Computed values

Compound, Symmetry, Case, Functional, Net spin on the atom (in its Voronoi cell) [electrons], Net s spin on the atom (in its PAW sphere) [electrons], Net p spin on the atom (in its PAW sphere) [electrons], Net d spin on the atom (in its PAW sphere) [electrons]
diamond cubic Si, Fd-3m, "complex of substitutional gallium and iron in an interstitial position, charge +1, spin 2, about Cs symmetry, nucleus: Fe with 1 Ga at 2.43 Å and 9 Si at 2.46 to 2.89 Å, part of the defect and with the most spin", HSE06, 3.176, 0.019, 0.017, 3.109